Calculated properties

r²SCAN+SOC gives Mg_Ca in SrCaNb2O6 (I-42m) (site fraction 1/4) a DOS within ~0.4 eV of EF of 0.310 states/eV per atom.
BEEF-vdW gives Y2NbIr4Si3 (P-4m2) a DOS within ~0.4 eV of EF of 0.576 states/eV per atom.
HISS gives Co5NiCu2 (Pmm2) a DOS within ~0.4 eV of EF of 0.274 states/eV per atom, a spin polarization P close to the Fermi level of -25.81 % and a maximum spin magnetic moment on a single atom of 2.218 μB.
DFT (r2SCAN) predicts that WPd6Ga (P4/mmm) has a DOS within ~0.4 eV of EF of 0.611 states/eV per atom.